r2SCAN+rVV10 run on amorphous Al2O3 surface with an OH density of 7.2 nm⁻², H2 adsorbed on a full inhibitor layer of (dimethylamino)dimethyl(octyl)silane (bound by SiMe2(nOct)(NMe2) + H* → SiC10H23* + C2H7N; 2.7 per nm²), A = 1.11 nm² per cell (remark: includes a surface proton's move; one patch of a glass that a learned potential made; the slab has a lower form) finished: minimum interatomic distance between H of the adsorbed molecule and Al of the substrate surface = 2.90 Å, total Bader charge of the adsorbed molecule = -0.01 e